α-cristobalite SiO2(101) with 4.9 single silanols per nm², etch step (*O)3SiF + HCl(g) + H2O(g) → (*O)2SiClF + *OH + H2O(g) (HCl breaking the Si-O back bond, with H2O as the proton's relay), 1.63 nm² cell; transition-state theory on r²SCAN+rVV10 (remark: this method missed its lab check on barriers; a lower adsorbed state, with the proton already passed, may exist; the products lie above the transition state); log base 10 of the per-second reaction rate constant of the adsorbed species at 25 °C: -15.1; log base 10 of the per-second reaction rate constant of the adsorbed species at 250 °C: -3.1; log base 10 of the per-second reaction rate constant of the adsorbed species at 600 °C: 3.3